monoclinic VS₂Cl₂ [C2/m, No. 12] by r2SCAN+rVV10 → E_form -1.09 eV per atom
monoclinic InTl₂Cl₅ [C2/c, No. 15] by r2SCAN+rVV10 → E_form -1.36 eV per atom
tetragonal AgXe₂F₁₀P [I4/mcm, No. 140] by r2SCAN+rVV10 → E_form -1.74 eV per atom
orthorhombic GaAg₂BaS₄ [I222, No. 23] by r²SCAN → E_form -0.97 eV per atom
monoclinic LaRbCs₂F₆ [P2₁/c, No. 14] by r²SCAN → E_form -3.52 eV per atom
rhombohedral Os₃CoY₂ [R3̄m, No. 166] by r²SCAN → E_form -0.28 eV per atom
orthorhombic ordered V₃W₀.₅Mo₀.₅ [Amm2, No. 38] by r²SCAN → E_form -0.06 eV per atom
rhombohedral Zn₃Ca₄ [R3̄m, No. 166] by r²SCAN → E_form -0.16 eV per atom
Y4ZnInAl2 [R-3m] by r²SCAN → E_form -0.47 eV per atom
tetragonal Ir₃RhLa₂Si₄ [P4̄m2, No. 115] by r²SCAN → E_form -1.11 eV per atom
GdYb3V4O16 [C222] by r²SCAN → E_form -3.12 eV per atom
monoclinic NpNd₂Tl₃S₆ [C2/m, No. 12] by r2SCAN+rVV10 → E_form -1.62 eV per atom
monoclinic Fe₂O₇C₂ [P2₁/c, No. 14] by r2SCAN+U → E_form -1.48 eV per atom
tetragonal AlPd₂MgLa [I4̄m2, No. 119] by r²SCAN → E_form -0.76 eV per atom
orthorhombic ordered Cs₀.₇₅K₀.₂₅Pb [Cmcm, No. 63] by r²SCAN → E_form -0.37 eV per atom
monoclinic MnNiP₂O₇ [C2, No. 5] by r2SCAN+U → E_form -2.28 eV per atom